{"compound": "α-cristobalite SiO2(101) with 4.9 single silanols per nm²", "system": "reaction O-Mo(NtBu)2(NMe2)* + NH3 → O-Mo(NtBu)2(NH2)* + HNMe2 (co-reactant's ligand exchange; following O-H* + Mo(NtBu)2(NMe2)2 → O-Mo(NtBu)2(NMe2)* + HNMe2; the grafted Mo is bonded to one O of the surface), 1.63 nm² cell", "method": "RPBE//r2SCAN+rVV10", "remark": "not checked against measurements", "E_ads before reaction (negative = bound) [eV]": -0.31, "ΔE_rxn from the separated reactants to the separated products [eV]": 0.14, "reaction energy ΔE, separated reactants → separated products, at the most favorable site found [eV]": 0.02, "reaction energy excluding product desorption (separated reactants to adsorbed products) [eV]": 0.69, "energy of desorption of the gaseous product [eV]": -0.55}
{"compound": "otherwise H-terminated 4H-SiC(0001) with bilayer steps", "system": "reaction SiH3Cl(g) → SiH3* + Cl* (dissociative adsorption; SiH3 goes to the C atom and Cl to the Si atom) at an atom of a step's edge and the lower terrace's nearest (bare C and bare Si), A = 2.62 nm² per surface cell", "method": "rev-vdW-DF2//r2SCAN+rVV10", "remark": "not checked against measurements", "E_ads before reaction (negative = bound) [eV]": -0.31, "reaction energy from separated reactants to product [eV]": -2.95}
{"compound": "otherwise H-passivated Si(110) surface", "system": "reaction SnH4(g) → SnH3* + H* (dissociative adsorption) at two bonded surface atoms (bare Si and bare Si), A = 1.25 nm² per surface cell", "method": "r2SCAN+rVV10", "remark": "not checked against measurements", "E_ads before reaction (negative = bound) [eV]": -0.61, "reaction energy from separated reactants to product [eV]": -2.70}
{"compound": "Ge(111), with one H on each top Ge atom", "system": "etch step (*Ge)3GeH + HBr(g) → (*Ge)3GeBr + H2(g) (HBr replacing H), 1.25 nm² cell", "method": "HSE06-D3(BJ)//r2SCAN+rVV10 with a CCSD(T) cluster correction", "remark": "not checked against measurements", "adsorption energy E_ads before reaction (negative = exothermic) [eV]": -0.15, "ΔE (separated reactants → separated products) [eV]": -0.88, "final-state energy relative to the separated reactants (products still adsorbed) [eV]": -0.93, "desorption energy E_des of the volatile product [eV]": 0.05}
{"compound": "α-phase Al2O3(0001) surface after hydroxylation, with an areal density of bridging OH of 15.3 nm⁻²", "system": "reaction O-SiMe3* + ZnEt2 → O-ZnEt* + SiMe3Et (inhibitor's displacement; following O-H* + SiMe3(NMe2) → O-SiMe3* + HNMe2; the grafted Si is bonded to one O of the surface), A = 1.37 nm² per surface cell", "method": "rev-vdW-DF2//r2SCAN+rVV10", "remark": "not checked against measurements", "E_ads before reaction (negative = bound) [eV]": -0.59, "ΔE_rxn from the separated reactants to the separated products [eV]": -0.03, "reaction energy ΔE, separated reactants → separated products, at the most favorable site found [eV]": -0.31, "reaction energy excluding product desorption (separated reactants to adsorbed products) [eV]": -0.50, "energy of desorption of the gaseous product [eV]": 0.47}
{"compound": "NH2/NH-terminated a-Si3N4 (4.3 NH2 nm⁻², 4.3 NH nm⁻²)", "system": "etch step (*N)3Si(OH) + H2O(g) → (*N)2Si(OH)2 + *NH (H2O breaking the Si-N back bond, with a neighbouring group of the surface as the proton's relay), at the silicon atom that originally has one 1.65 Å Si-O bond and 1.74, 1.75 and 1.77 Å Si-N bonds, losing the 1.75 Å bond, 1.16 nm² per cell", "method": "HSE06-D3(BJ)//r2SCAN+rVV10", "remark": "not checked against measurements; one patch of a glass that a learned potential made; one site of one small amorphous model; the surface is metastable, as it has a lower form", "adsorption energy E_ads before reaction (negative = exothermic) [eV]": -0.56, "product energy relative to the separated reactants at the best site found [eV]": -0.68}
{"compound": "hydroxylated monoclinic HfO2(-111) with 2.3 terminal and 2.3 bridging OH/nm²", "system": "reaction O-H* + Si(OEt)4 → O-Si(OEt)3* + EtOH (first ligand exchange), A = 1.31 nm² per surface cell", "method": "HSE06-D3(BJ)//r2SCAN+rVV10", "remark": "not checked against measurements", "E_ads before reaction (negative = bound) [eV]": -2.67, "ΔE_rxn from the separated reactants to the separated products [eV]": -1.78, "reaction energy ΔE, separated reactants → separated products, at the most favorable site found [eV]": -2.49, "reaction energy excluding product desorption (separated reactants to adsorbed products) [eV]": -2.68, "energy of desorption of the gaseous product [eV]": 0.90}
{"compound": "H-terminated Si(001)-(2×1) except at the reaction site", "system": "reaction SiHCl3(g) → SiCl3* + H* (dissociative adsorption; SiCl3 goes to the Si atom and H to the Ge atom) at the two atoms of one dimer (bare Si and bare Ge), A = 2.36 nm² per surface cell", "method": "ωB97M-V//r2SCAN+rVV10", "remark": "not checked against measurements", "E_ads before reaction (negative = bound) [eV]": -0.53, "reaction energy from separated reactants to product [eV]": -2.35}